First-principles data

tetragonal ordered Sn0.875Ge0.125S0.25Se0.5Te0.25 in #107 was studied in rMS-RPBEl (remark: doubtful: it includes the strain energy of another functional's geometry), where its ΔE_mix vs. P4mm Sn4SSe2Te and P4mm Ge4SSe2Te equals 9.817 meV atom⁻¹.
tetragonal BrClCuO2Sr2(100) in #107 (7.9 Å slab) was studied in DFT-HSE06, where its N(E) within ~0.2 eV of E_F equals 0.229 states/eV per atom.
A neutral Se vacancy (next to 3 Hf) in a sheet of Hf2TaSe6 (27-atom cell) was studied in vdW-DF-cx (remark: doubtful), where its E_vac − E_F equals 5.0 eV.
The Na(i)^{0} defect in trigonal Br6KNaTe in #149 (27 atoms per supercell) was studied in TASK, where its total spin magnetic moment of the cell equals 1 Bohr magnetons and its maximum site-projected spin moment equals 0.136 Bohr magnetons.